Simulation summary

Within rev-vdW-DF2//r2SCAN+rVV10, an inhibitor layer of pyridine (bound by pyridine + H* → C5H6N*) on a-TiO₂ slab with 4.1 surface OH per nm² (1.46 nm² cell) (remark: r2SCAN+rVV10 missed its lab check on layers' densities and losses; one patch of a glass that a learned potential made) is found to have a differential adsorption reaction energy per molecule, 0 → 0.7 molecules/nm² (negative = exothermic) of -1.40 eV.